Computed values

HSE06-D3(BJ)//r2SCAN+rVV10 with a ωB97M-V cluster correction predicts that the etch step (*O)SiF3 + Cl(g) → *O• + SiClF3(g) (Cl• breaking the last Si-O back bond, from the Si side; once the site has reacted with 2 HF) on α-cristobalite SiO2(101) with 4.9 F per nm² (1.63 nm² cell) (remark: r2SCAN+rVV10 missed its lab check on barriers; semilocal DFT tends to lower or remove radicals' barriers) has an activation barrier (from the adsorbed state) of 1.77 eV, a reverse barrier (from the adsorbed products) of 0.54 eV and an overall barrier (largest rise from any state to a later one, desorption included) of 1.77 eV.

rev-vdW-DF2//r2SCAN+rVV10 predicts that the reaction O-H* + ZrCp(NMe2)3 → O-Zr(C5H5)(NMe2)2* + HNMe2 (first ligand exchange) on hydroxylated bixbyite In2O3(111) (3.4 bridging OH nm⁻²) (1.78 nm² cell) (remark: r2SCAN+rVV10 missed its lab check on barriers; a barrierless path may exist) has an activation barrier (from the adsorbed state) of 0.01 eV, a transition-state energy (relative to the separated reactants) of -1.20 eV and a reverse barrier (from the adsorbed products) of 0.23 eV.

HSE06-D3(BJ)//r2SCAN+rVV10 with a CCSD(T) cluster correction predicts that the etch step (*Ge)SiH3 + H2O(g) → *GeH + SiH3(OH)(g) (H2O breaking the last Si-Ge back bond) on Ge(111), with one H on each top Ge atom (1.25 nm² cell) (remark: r2SCAN+rVV10 missed its lab check on barriers) has an activation barrier (from the adsorbed state) of 1.37 eV, a transition-state energy (relative to the separated reactants) of 1.27 eV, a reverse barrier (from the adsorbed products) of 1.85 eV and an overall barrier (largest rise from any state to a later one, desorption included) of 1.37 eV.

r2SCAN+rVV10 gives the reaction O-AlMe2* + H2O → O-AlMe(OH)* + CH4 (co-reactant's ligand exchange; following O-H* + AlMe3 → O-AlMe2* + CH4; the grafted Al is bonded to one O and one OH of the surface) on hydroxylated hexagonal La2O3(0001), with 10.0 OH per nm² (1.20 nm² cell) (remark: this method missed its lab check on barriers; a higher saddle may lie on the way; the barrier may be largely the molecule's release from another site) an activation barrier (from the adsorbed state) of 1.13 eV, a transition-state energy (relative to the separated reactants) of 0.07 eV and a reverse barrier (from the adsorbed products) of 1.97 eV.

HSE06-D3(BJ)//r2SCAN+rVV10 gives the reaction N-H* + AlCl3 → N-AlCl2* + HCl (first ligand exchange) on NH2- and H-passivated Si(100)-2×1 with one of each per dimer, lined up on opposite sides of the dimer row (1.18 nm² cell) (remark: r2SCAN+rVV10 missed its lab check on barriers; the saddle may be that of another motion) an activation barrier (from the adsorbed state) of 0.94 eV, a transition-state energy (relative to the separated reactants) of -1.27 eV, a reverse barrier (from an intermediate) of 0.37 eV and an overall barrier (largest rise from any state to a later one, desorption included) of 1.32 eV.

RPBE//r2SCAN+rVV10 gives the etch step (*Ge)2(*GeH)Si(OH) + HBr(g) → (*Ge)(*GeH)SiBr(OH) + *GeH (HBr breaking the Si-Ge back bond) on OH/H-terminated Si0.5Ge0.5(100) (OH on Si and H on Ge in each dimer, alternating sides of the row) (at the Si that starts bonded to O at 1.66, Ge at 2.39, Ge at 2.39 and Ge at 2.46 Å, whose 2.39 Å bond breaks, 1.22 nm² cell) (remark: r2SCAN+rVV10 missed its lab check on barriers; one random arrangement of the alloy) an activation barrier (from the adsorbed state) of 1.05 eV, a transition-state energy (relative to the separated reactants) of 0.95 eV, a reverse barrier of 0.57 eV and an overall barrier (largest rise from any state to a later one) of 1.05 eV.

r2SCAN+rVV10 predicts that the reaction O-H* + SnMe(NMe2)3 → O-SnMe(NMe2)2* + HNMe2 (first ligand exchange) on hydroxylated α-Al2O3(0001), with 15.3 bridging OH per nm² (1.37 nm² cell) (remark: this method missed its lab check on barriers) has an activation barrier (from the adsorbed state) of 0.70 eV, a transition-state energy (relative to the separated reactants) of -0.45 eV and a reverse barrier (from the adsorbed products) of 0.01 eV.

RPBE//r2SCAN+rVV10 predicts that the reaction NH2* + H2O2 → OOH* + NH3 (surface group's replacement) on (10-10)-oriented GaN functionalized with a single NH2 at every surface Ga site and a single H at every surface N site (0.99 nm² cell) (remark: not checked against measurements) has an activation barrier (from the adsorbed state) of 1.00 eV, a transition-state energy (relative to the separated reactants) of 0.75 eV and a reverse barrier (from an intermediate) of 0.31 eV.